DFT results

formula; space group; system; theory; remark; result
In3AlBi4; Pm; -; r2SCAN; without LO-TO splitting; top zone-centre optical mode 267 cm-1
B19 MoPt; -; ε_[001] = +0.5%, uniaxial; PBEsol; without LO-TO splitting; top zone-centre optical mode 224 cm-1
ZnCdTe2; Cm; -; revPBE0; -; highest Γ-point phonon frequency of the simulation cell 167.8 cm-1
Sc2ZnSnO6; R3; -2% uniaxial strain along [0001]; GW (G0W0@r2SCAN); -; calculated lowest direct bandgap 5.162 eV
Hf2ZrGa3Al6; Fmmm, orthorhombic; under an applied pressure of 2 GPa; r2SCAN; -; "cell parameter a 5.475 Å; b 8.994 Å; unit-cell edge length c 16.44 Å; crystal density 6.722 g/cm^3; mean NN distance 2.735 Å; minimum first-shell distance around Al 2.734 Å"
YSc2; R-3m, rhombohedral; -; r2SCAN; -; "density of electronic states g(E) within roughly 0.2 eV on either side of the Fermi level 1.832 states/eV per atom; average Fermi velocity 2.028 10⁵ m/s; directionally averaged bare plasma frequency 3.040 eV; ωp (basal plane) 3.085 eV; c-axis unscreened plasma energy 2.947 eV; directionally averaged resistivity–mean free path product 12.76 10⁻¹⁶ Ω m²"
CsK4CuO2Se; P4/mmm, tetragonal; ε_[001] = -0.75%, uniaxial; PBEsol+D3; -; volume 28.0 Å3/atom
Be2Cd2STe3; P-4m2, tetragonal; -; MS0; -; electron band mass 0.16 mₑ
CaRhMnSi2; I-4m2, tetragonal; -; MACE-MPA-0 (machine-learned potential); without LO-TO splitting; top zone-centre optical mode 324 cm-1
Ga2AlN2Sb; P3m1, trigonal; -; PBEsol; without LO-TO splitting; top zone-centre optical mode 719 cm-1
ZnGaPO; Pca21, orthorhombic; -; PBEsol; -; "transverse elastic wave velocity in the polycrystal 3.007 km/s; θD from the mean sound velocity 401.5 K"
CaZrSi2O7; C2; -; LDA; -; calculated lowest direct bandgap 4.723 eV
CsLiPdF6; P312, trigonal; -; SOGGA; -; calculated energy gap 2.22 eV
NbTi2Se6; R-3, rhombohedral; -; HSE06+D3(BJ); -; formation energy from the elements -1.15 eV/atom
In4NAs3; P3m1; -; MACE-MPA-0 (machine-learned potential); -; lowest q = 0 optical phonon frequency ν_opt (minus sign if imaginary) 29.35 cm-1
KInCl3; R3, rhombohedral; biaxially strained by -1% in the (0001) plane; GW (G0W0@HSE06); -; calculated lowest direct bandgap 4.899 eV
PdPtSi2; Pmc21, orthorhombic; -; PBEsol; -; "lowest q = 0 optical phonon frequency ν_opt (minus sign if imaginary) 54.39 cm-1; electron-phonon coupling parameter 0.375; electron MFP at 300 K 8.547 nm"
LiBeSb; F-43m, cubic; -; revPBE0; -; calculated lowest direct bandgap 3.153 eV
ZrSc3Mo6Cr2; R3m, rhombohedral; -; MACE-MPA-0 (machine-learned potential); without LO-TO splitting; top zone-centre optical mode 200 cm-1
Sr2CaZn2P4; C2/m; -; HSE06; -; formation energy from the elements -0.96 eV/atom
Pb2AlTaO6; Pmm2, orthorhombic; -; HISS; doubtful; electron band mass 0.51 mₑ
zinc-blende germanium carbide; -; -; B1WC; -; calculated energy gap 2.46 eV
MgPt2Si2; C2/m, monoclinic; -; PBEsol; -; volume 16.4 Å3/atom
CuTl3Sb2Te2; P-4m2, tetragonal; -; PET-OMAD-S (machine-learned potential); -; volume 33.7 Å3/atom